When the (100) surface of Ti2Ag (I4/mmm) (4.4 Å film) is calculated with PBEsol, the vacuum work function is 3.82 eV. We ran MVS on the (100) surface of CaNbBi2O8 (Cmmm) (10.4 Å film) and found that its vacuum work function is 6.73 eV. We ran r²SCAN on a slab cut parallel to the (110) plane of AlCo2Ir (~7 Å thick) (remark: doubtful: the cell isn't fully relaxed) and found that its vacuum work function is 4.64 eV. When AgHf2Pd3(110) (P4mm, no. 99) (4.8 Å slab) is calculated with PBEsol, the vacuum work function is 4.24 eV. We ran PBEsol on bcc vanadium(111) (7.7 Å slab) and found that its vacuum work function is 3.83 eV. In the lab, V (Im-3m) shows a work function of 4.1 eV (value at 0 K). When Ca3In2Mg2(001) (Immm, no. 71) (10.5 Å slab) is calculated with HSE12s, the vacuum work function is 2.51 eV. When Ni8Ta5(10-11) (R-3m, no. 166) (4.1 Å slab) is calculated with r²SCAN+rVV10, the vacuum work function is 4.67 eV. We ran PBEsol on Co4IrPt(10-10) (P-3m1, no. 164) (11.3 Å slab) and found that its vacuum work function is 4.96 eV. We ran HSE06 on CaCoRuSi2(100) (I-4m2, no. 119) (8.0 Å slab) and found that its vacuum work function is 4.18 eV. When Al5CuRu4(110) (P4/mmm, no. 123) (8.5 Å slab) is calculated with r²SCAN, the vacuum work function is 4.76 eV. We ran r²SCAN on the (111) surface of Zr6In2N (Fm-3m) (10.3 Å film) and found that its vacuum work function is 4.09 eV. We ran r²SCAN on Ni4Sn6Y(001) (I-42m, no. 121) (9.3 Å slab) and found that its vacuum work function is 4.61 eV. When InRuSc2(110) (P4/mmm, no. 123) (9.2 Å slab) is calculated with PBEsol, the vacuum work function is 4.02 eV. When PdRh2Ru(11-20) (R-3m, no. 166) (8.0 Å slab) is calculated with r²SCAN+SOC, the vacuum work function is 4.48 eV. We ran r²SCAN on Ir2Ti3Zn3(10-10) (P-62m, no. 189) (18.1 Å slab) and found that its vacuum work function is 4.13 eV. When AuLa3Rh(110) (Cmcm, no. 63) (11.7 Å slab) is calculated with r²SCAN+SOC, the vacuum work function is 2.83 eV. We ran LDA on Cu2Ge(100) (P4/nmm, no. 129) (9.2 Å slab) and found that its vacuum work function is 4.93 eV. We ran r²SCAN+SOC on C4Sc2Ta3(001) (C2/m, no. 12) (20.6 Å slab) and found that its vacuum work function is 2.62 eV. We ran vdW-DF-C09 on Mg5Y(10-10) (R32, no. 155) (4.8 Å slab) and found that its vacuum work function is 2.94 eV. We ran r²SCAN+SOC on AgAu2(100) (Pnma, no. 62) (5.8 Å slab) (remark: doubtful: the k-mesh, or the interpolation on it, may be too coarse) and found that its vacuum work function is 4.68 eV. We ran r²SCAN+D3(BJ)-ATM+SOC on Al3Ge2La3Rh(10-10) (P-62m, no. 189) (6.2 Å slab) and found that its vacuum work function is 2.91 eV. When Mo4TaTi(010) (Cmmm, no. 65) (19.1 Å slab) is calculated with PBEsol, the vacuum work function is 4.09 eV. We ran r²SCAN on MoRu2Si3Zr3(010) (Amm2, no. 38) (5.9 Å slab) and found that its vacuum work function is 3.93 eV. We ran PBEsol on the (010) surface of TiCoAl4 (Amm2) (9.8 Å film) and found that its vacuum work function is 4.28 eV.